Computed values

Formula  Symmetry  Case  Method  Result
MnFe2PdNi2  Cm  -1.2% biaxial strain in the (001) plane  PBEsol  lattice parameter a 7.937 Å; length of lattice vector b 3.595 Å; c lattice constant 5.162 Å; mass density 9.209 g cm⁻³; average nearest-neighbor distance ⟨d_NN⟩ 2.469 Å; min. Pd–1NN distance 2.549 Å
TaNbSb2O10  Pm  +1.2% (001) biaxial strain  PBEsol  lattice parameter a 6.832 Å; length of lattice vector b 3.869 Å; c lattice constant 7.724 Å; mass density 5.776 g cm⁻³; average nearest-neighbor distance ⟨d_NN⟩ 1.940 Å; min. Nb–1NN distance 1.861 Å
intermetallic MgZn  Pm-3m  pressure: 5 GPa  PBEsol  lattice parameter a 3.175 Å; mass density 4.653 g cm⁻³; average nearest-neighbor distance ⟨d_NN⟩ 2.750 Å; min. Mg–1NN distance 2.750 Å; longest Mg bond length in the first coordination shell 2.750 Å; (V − V_0)/V_0 -7.239 %
hafnium titanium silicide HfTi3Si4  Pm  uniaxially strained by +2.4% along [001]  PBEsol  lattice parameter a 5.014 Å; length of lattice vector b 3.621 Å; c lattice constant 6.724 Å; mass density 5.909 g cm⁻³; average nearest-neighbor distance ⟨d_NN⟩ 2.491 Å; min. Si–1NN distance 2.391 Å
thallium indium gallium selenide Tl2InGaSe4  I-42m  uniaxially strained by +3% along [001]  PBE  lattice parameter a 8.193 Å; c lattice constant 6.966 Å; mass density 6.457 g cm⁻³; average nearest-neighbor distance ⟨d_NN⟩ 2.751 Å; min. Se–1NN distance 2.484 Å; longest Se bond length in the first coordination shell 2.663 Å
SnSi3C2Ge2  Pmm2  +2.4% (100) biaxial strain  PBEsol  lattice parameter a 3.716 Å; length of lattice vector b 6.608 Å; c lattice constant 5.475 Å; mass density 4.598 g cm⁻³; average nearest-neighbor distance ⟨d_NN⟩ 2.096 Å; min. C–1NN distance 1.930 Å
zirconium vanadium oxide ZrVO4  Pmc21  treated as non-magnetic  PBEsol  lattice parameter a 3.854 Å; length of lattice vector b 9.086 Å; c lattice constant 5.864 Å; mass density 3.334 g cm⁻³; average nearest-neighbor distance ⟨d_NN⟩ 1.864 Å
ScNbInC  P-6m2  -  PBEsol  lattice parameter a 3.202 Å; c lattice constant 14.71 Å; mass density 6.731 g cm⁻³; average nearest-neighbor distance ⟨d_NN⟩ 2.418 Å
gallium scandium oxide GaScO3  R3c  uniaxially strained by -1.6% along [11-20]  PBE  lattice parameter a 5.237 Å; c lattice constant 14.02 Å; mass density 4.926 g cm⁻³; average nearest-neighbor distance ⟨d_NN⟩ 1.972 Å; min. O–1NN distance 1.943 Å; longest O bond length in the first coordination shell 2.198 Å
Ag6ZnIn  P4/mmm  -  PBE  lattice parameter a 4.174 Å; c lattice constant 8.283 Å; mass density 9.523 g cm⁻³; average nearest-neighbor distance ⟨d_NN⟩ 2.896 Å; min. In–1NN distance 2.951 Å; longest In bond length in the first coordination shell 3.004 Å
intermetallic La2Al3Pb  Pmm2  -  PBEsol  lattice parameter a 4.347 Å; length of lattice vector b 4.517 Å; c lattice constant 7.847 Å; mass density 6.099 g cm⁻³; average nearest-neighbor distance ⟨d_NN⟩ 2.819 Å
lutetium nickel boride LuNiB4  Pbam  -  PBE  lattice parameter a 5.845 Å; length of lattice vector b 11.34 Å; c lattice constant 3.359 Å
W3MoS4Se4  P3m1  uniaxially strained by -2.4% along [1-100]  PBE+D3(BJ)  lattice parameter a 3.160 Å; c lattice constant 25.00 Å; mass density 8.263 g cm⁻³; average nearest-neighbor distance ⟨d_NN⟩ 2.442 Å; min. W–1NN distance 2.394 Å; longest W bond length in the first coordination shell 2.532 Å
SnGeO2  P4/nmm  -  r²SCAN+rVV10  lattice parameter a 3.682 Å; c lattice constant 9.070 Å; mass density 6.033 g cm⁻³; average nearest-neighbor distance ⟨d_NN⟩ 2.139 Å
intermetallic Fe5Pt3Ni4  Pm  +1.2% (001) biaxial strain  PBEsol  lattice parameter a 5.210 Å; length of lattice vector b 3.673 Å; c lattice constant 8.084 Å; mass density 12.40 g cm⁻³; average nearest-neighbor distance ⟨d_NN⟩ 2.537 Å; min. Fe–1NN distance 2.489 Å
zinc gallium aluminum oxide Zn2Ga3AlO8  R-3m  +0.75% (0001) biaxial strain  PBEsol  lattice parameter a 5.921 Å; c lattice constant 14.21 Å; mass density 5.713 g cm⁻³; average nearest-neighbor distance ⟨d_NN⟩ 1.956 Å; min. O–1NN distance 1.937 Å; longest O bond length in the first coordination shell 2.003 Å